DFT results

[rev-vdW-DF2] adsorbed BCl₃ on the NH-terminated TiN(111) surface, with NH groups occupying all of the next N positions, 1.08 intact molecules per nm² (remark: an idealized termination): shortest bond from adsorbate B to surface N = 1.54 Å